DFT-LDA run on Ge₃Si in P6₃mc, V_Si⁰, 32 atoms per supercell finished: avg. 1NN radial relaxation around the defect (+ outward, − inward) = -0.298 angstrom, maximum atomic displacement in the host lattice = 0.675 angstrom
DFT (PBE) run on wurtzite MgTe in P6₃mc, (101̄0) facet, 15.8-Å-thick slab finished: electron affinity (EA) = 3.4 eV
DFT (PBEsol) run on hcp Ru in P63/mmc, (0001) surface, 10.7 Å film finished: work function = 5.3 eV; vs observed: work function = 5.52 eV (single crystal, (0001) face, photoemission)
DFT (PBE) run on CsLaNF in R3m, (112̄0) facet, 3.9-Å-thick slab finished: mean NN distance = 2.430 angstrom, slab thickness between the outermost nuclei = 2.571 angstrom, minimum atomic pair distance r_min = 2.152 angstrom
MACE-MPA-0 (machine-learned potential) run on Hf3CN2 in Immm finished: atomic volume = 12 Å³ per atom
DFT (PBE) run on InAlN₂ in Pmc2₁, V_Al⁰, 32 atoms per supercell finished: avg. 1NN radial relaxation around the defect (+ outward, − inward) = 0.305 angstrom, maximum atomic displacement in the host lattice = 0.363 angstrom
r2SCAN meta-GGA run on CrTiHfN₃ in Imm2, (010) facet, 8.6-Å-thick slab finished: D(E) averaged from about 0.2 eV below to about 0.2 eV above E_F = 0.225 states/eV per atom, spin polarisation in the vicinity of the Fermi level = -48.61 %, largest on-site spin moment = 3.394 μB
PBEsol+D3 run on Sb₄SeTe₅ in P2/m, As_Se, 1-in-4 replacement (remark: doubtful: it includes the strain energy of another functional's geometry) finished: substitution energy = 0.8 eV